DFT results

r²SCAN gives Hf2TcAl (space group P4/mmm, no. 123) a density of 11.15 g/cm^3, an E_hull (compound itself excluded from the hull) of -7 meV per atom, an atomization energy per atom of 6.19 eV/atom and a Fermi-level density of states of 0.24 per eV per atom.
DFT-LDA predicts that Ti2TaC2 (space group C2/c) has an incompressibility of 214 GPa.
r²SCAN gives the (101) face of Mg16OTe8S7 (space group I-4, no. 82) (remark: may be polar) a specific surface energy of 0.70 J m-2.
r²SCAN predicts that ThCoSi3 (space group I4mm, no. 107) has a magnetic moment per atom of 0.00 μB/atom.
r2SCAN+rVV10 predicts that Cu2MoBr6 (space group R-3) has a density of 5.09 g/cm^3, an E_hull (compound itself excluded from the hull) of 46 meV per atom and an atomization energy per atom of 3.10 eV/atom.
r²SCAN predicts that the (130) face of La2Ir2Ga (space group Cmce, no. 64) has a specific surface energy of 1.06 J m-2.
r2SCAN+rVV10 gives the (100) face of Ba2MnTe3 (space group Pnma, no. 62) a specific surface energy of 0.58 J m-2.
r²SCAN predicts that CaLa2Se4 (space group I-42d, no. 122) has a density of 5.66 g/cm^3, an E_hull (compound itself excluded from the hull) of 15 meV per atom and an atomization energy per atom of 5.20 eV/atom.
r²SCAN predicts that the (001) face of Sc3MgAg4 (space group P4/mmm, no. 123) has a specific surface energy of 1.06 J m-2.
G0W0 with spin-orbit coupling predicts that Bi8Sb7PO32 (space group P-1) has a computed electronic band gap of 3.98 eV.
RPBE predicts that SmNiGa4 (space group Cmcm, no. 63) has an adsorption energy of atomic nitrogen at the GGA-RPBE level of 0.05 eV.
r²SCAN predicts that Cd2SnS4 (space group I-42m, no. 121) has a magnetic moment per atom of 0.00 μB/atom.
r²SCAN predicts that Mg2GaSbO6 (space group R3) has an enthalpy of formation of -2.32 eV/atom.
r2SCAN+rVV10 predicts that the (20-21) surface of α-Ti (space group P63/mmc) has a vacuum work function of 3.99 eV. In experiments on Ti (P63/mmc), the work function is 4.3 eV (approximate value).
DD-r2SCANH with spin-orbit coupling gives RbSbSe2 (space group P-1, no. 2) an offset of the lowest direct gap above the band gap computed with DD-r²SCANH of 0.03 eV.
r²SCAN predicts that V4As3 (space group C2/m) has a magnetic moment per atom of 0.00 μB/atom.